Computed values

Calculations on monoclinic Ca4ZnO5 (C2/m) (carriers: both) with DFT-HSE06 yield a smallest vertical energy difference, up to 5 eV, between the electron band and the next band near the conduction band edge in HSE06 of 1.71 eV, a hole mass mh along the lowest-mass direction with the HSE06 hybrid functional of 1.44 m0, a mh* in the heaviest direction (HSE06) of 11.34 m0, an assured DOS mass md* for holes from HSE06 of 6.05 m0, a p-type Fermi surface complexity factor calculated with the HSE06 hybrid functional of 3.1 and an assured hole complexity factor calculated with the HSE06 hybrid functional of 3.1. Calculations on trigonal SrBi2O6 (P-31m) with DFT-HSE06 yield a smallest vertical energy difference, up to 5 eV, between the electron band and the next band near the conduction band edge in HSE06 of 2.43 eV. With DFT-HSE06, we obtain for LiSrBi (Pnma) (carriers: both) a smallest vertical energy difference, up to 5 eV, between the electron band and the next band near the conduction band edge in HSE06 of 0.00 eV, a hole mass mh along the lowest-mass direction with the HSE06 hybrid functional of 0.11 m0, a mh* in the heaviest direction (HSE06) of 0.43 m0, an assured DOS mass md* for holes from HSE06 of 0.20 m0, a p-type Fermi surface complexity factor calculated with the HSE06 hybrid functional of 1.0 and an assured hole complexity factor calculated with the HSE06 hybrid functional of 1.0. Calculations on rhombohedral ZnAlAsS (R3m) with DFT-HSE06 yield a smallest vertical energy difference, up to 5 eV, between the electron band and the next band near the conduction band edge in HSE06 of 1.35 eV. With DFT-HSE06, we obtain for cubic BaSrZrSnO6 (F-43m) (carriers: electrons) a smallest vertical energy difference, up to 5 eV, between the electron band and the next band near the conduction band edge in HSE06 of 0.14 eV. With DFT-HSE06, we obtain for orthorhombic CaTiO3 (Pnma) (carriers: electrons) a smallest vertical energy difference, up to 5 eV, between the electron band and the next band near the conduction band edge in HSE06 of 0.02 eV. With DFT-HSE06, we obtain for BaZnBe2O4 (P-62c) (carriers: electrons) a smallest vertical energy difference, up to 5 eV, between the electron band and the next band near the conduction band edge in HSE06 of 0.29 eV. With DFT-HSE06, we obtain for chalcopyrite ZnSnP2 (I-42d) a smallest vertical energy difference, up to 5 eV, between the electron band and the next band near the conduction band edge in HSE06 of 0.25 eV. With DFT-HSE06, we obtain for Ga2GeTe (I-42d) a smallest vertical energy difference, up to 5 eV, between the electron band and the next band near the conduction band edge in HSE06 of 0.01 eV. With DFT-HSE06, we obtain for orthorhombic Ti3Sn7O20 (Cmmm) (carriers: electrons) a smallest vertical energy difference, up to 5 eV, between the electron band and the next band near the conduction band edge in HSE06 of 0.23 eV. With DFT-HSE06, we obtain for monoclinic Ag2CdGeTe3Se (Cm) a smallest vertical energy difference, up to 5 eV, between the electron band and the next band near the conduction band edge in HSE06 of 1.62 eV and a larger of the conduction- and valence-band DOS effective masses from HSE06 of 0.353 m0. Calculations on orthorhombic BaIn2Sb4 (Pnma) with DFT-HSE06 yield a smallest vertical energy difference, up to 5 eV, between the electron band and the next band near the conduction band edge in HSE06 of 0.00 eV. With DFT-HSE06, we obtain for Ba3Ge2P4 (P21/c) a smallest vertical energy difference, up to 5 eV, between the electron band and the next band near the conduction band edge in HSE06 of 0.00 eV. With DFT-HSE06, we obtain for monoclinic Ag2In2GeS6 (Cc) a smallest vertical energy difference, up to 5 eV, between the electron band and the next band near the conduction band edge in HSE06 of 0.83 eV. With DFT-HSE06, we obtain for tetragonal AgCd2GaTe4 (I-42m) a smallest vertical energy difference, up to 5 eV, between the electron band and the next band near the conduction band edge in HSE06 of 1.47 eV. Calculations on trigonal Sm6MgGe2S14 (P3) with DFT-HSE06 (remark: without spin-orbit coupling) yield a smallest vertical energy difference, up to 5 eV, between the electron band and the next band near the conduction band edge in HSE06 of 0.35 eV. Calculations on chalcopyrite MgSnAs2 (carriers: electrons) with DFT-HSE06 yield a smallest vertical energy difference, up to 5 eV, between the electron band and the next band near the conduction band edge in HSE06 of 0.76 eV. Calculations on orthorhombic C4N6 (Cmce) with DFT-HSE06 yield a smallest vertical energy difference, up to 5 eV, between the electron band and the next band near the conduction band edge in HSE06 of 0.07 eV and an average effective mass of the heavier carrier (HSE06) of 4.32 m0. Calculations on tetragonal BeCdGe2As4 (I-4) with DFT-HSE06 yield a smallest vertical energy difference, up to 5 eV, between the electron band and the next band near the conduction band edge in HSE06 of 0.66 eV. Calculations on defect chalcopyrite ZnIn2Se4 with DFT-HSE06 yield a smallest vertical energy difference, up to 5 eV, between the electron band and the next band near the conduction band edge in HSE06 of 1.47 eV. With DFT-HSE06, we obtain for TlSe-type TlInS2 a smallest vertical energy difference, up to 5 eV, between the electron band and the next band near the conduction band edge in HSE06 of 1.76 eV. Calculations on TlSe-type TlInTe2 with DFT-HSE06 yield a smallest vertical energy difference, up to 5 eV, between the electron band and the next band near the conduction band edge in HSE06 of 0.85 eV. With DFT-HSE06, we obtain for triclinic AsTeSe2 (P1) a smallest vertical energy difference, up to 5 eV, between the electron band and the next band near the conduction band edge in HSE06 of 0.40 eV and a HSE06 mean in-plane electron mass m*∥ of 0.23 m0. With DFT-HSE06, we obtain for hexagonal Sn5W8O22 (P63/m) a smallest vertical energy difference, up to 5 eV, between the electron band and the next band near the conduction band edge in HSE06 of 0.00 eV. Calculations on tetragonal Ag2ZnSnS4 (I-4) with DFT-HSE06 yield a smallest vertical energy difference, up to 5 eV, between the electron band and the next band near the conduction band edge in HSE06 of 1.96 eV. Calculations on monoclinic AgCd2GaSe4 (Cm) with DFT-HSE06 yield a smallest vertical energy difference, up to 5 eV, between the electron band and the next band near the conduction band edge in HSE06 of 1.35 eV. With DFT-HSE06, we obtain for AgGaSnSe4 (I-4) a smallest vertical energy difference, up to 5 eV, between the electron band and the next band near the conduction band edge in HSE06 of 1.76 eV. Calculations on tetragonal AgInSnSe4 (I-4) with DFT-HSE06 yield a smallest vertical energy difference, up to 5 eV, between the electron band and the next band near the conduction band edge in HSE06 of 1.67 eV. Calculations on AgZn2GaSe4 (Cm) with DFT-HSE06 yield a smallest vertical energy difference, up to 5 eV, between the electron band and the next band near the conduction band edge in HSE06 of 1.08 eV. With DFT-HSE06, we obtain for monoclinic BiScO4 (P2/c) a smallest vertical energy difference, up to 5 eV, between the electron band and the next band near the conduction band edge in HSE06 of 1.63 eV. With DFT-HSE06, we obtain for ZnIn2Te4 (I-4) a smallest vertical energy difference, up to 5 eV, between the electron band and the next band near the conduction band edge in HSE06 of 0.23 eV. Calculations on rhombohedral Si2BP (R3m) with DFT-HSE06 yield a smallest vertical energy difference, up to 5 eV, between the electron band and the next band near the conduction band edge in HSE06 of 0.35 eV.